Crystal	Symmetry	System	Functional	Remark	Result	observed
AgVO3·H2O	No. 62	point defect F_O, Wyckoff 4c, x = 0.45, y = 0.25, z = 0.84, in the chemical potential limit that most favors the defect	r2SCAN+rVV10 with HSE06 band edges	further charges may be stable	formation energy at the VBM for charge state +1 -1.06 eV; formation energy at the VBM for charge state 0 0.41 eV	-
La4MgIr(100)	No. 216	outermost layer 2 Mg, subsurface La	r²SCAN	-	work function 3.11 eV	-
La2MgNiO6	R-3	Al on Mg's site	r2SCAN with HSE06 band edges	further charges may be stable	emission linewidth at 300 K for hole capture by the 0 charge state 0.48 eV	-
MgBe2Te3	No. 9	point defect N_Te, Wyckoff site 4a, x = 0.36, y = 0.4, z = 0.1	HSE06	-	charge-state transition level (−1/0) referenced to the VBM 0.09 eV; charge-state transition level (−1/0) under the CBM 2.67 eV	-
Ca5Zn3(101)	No. 140	outermost layer a half-occupied layer of Ca, subsurface Ca and Zn	r²SCAN	-	work function 2.73 eV	-
Cr3Al(100)	No. 223	outermost layer a half-occupied layer of Cr, subsurface Cr2Al	r²SCAN	-	E_surf 1.81 J/m^2	-
α-quartz germanium dioxide	-	P_Ge–Vac_O pair	PBE0	P_Ge–v_O(+3) has rearranged away from the named sites; P_Ge–v_O(+3) may not be converged	pairing energy (P_Ge^{+1} + Vac_O^{+2} ⇌ (P_Ge–Vac_O)^{+3}, positive means attraction) -0.97 eV	-
open-framework silicon (Si24)	-	(010) surface plane, outermost layer Si, subsurface Si and Si, from the bulk band edges	HSE06	-	E_vac − E_CBM 4.07 eV	Si (Fd-3m): electron affinity 4.05 eV (bulk)
MoS2	-	Cl migration by the interstitial mechanism, bulk 2H, charge -1	CCSD(T) embedded in RPA+	r2SCAN's barrier changed by -0.26 eV from the smaller supercell to the larger, so it may not be converged in the cell's size; r2SCAN's value in the smaller cell, where this and the later corrections are taken, differs from the larger cell's by 0.25 eV; The program warned of gap_may_close; this method missed its lab check	diffusion barrier in the (0 0 1) plane 1.27 eV	-
ordered CuIn0.5Al0.5S2	No. 121	point defect N_S, Δμ at the growth limit of lowest defect ΔH_f	r2SCAN with HSE06 band edges	further charges may be stable	midgap formation energy 2.26 eV	-
barium tetrafluoroborate	No. 12	point defect K_Ba	r2SCAN with HSE06 band edges	further charges may be stable	number of unpaired electrons per defect of charge 0 1; number of unpaired electrons per defect of charge -1 0.00	-
Li2Tm3Ge3	Cmcm	(130) surface, ending in 2 Li over Tm2Ge2	r²SCAN	-	work function 3.63 eV	-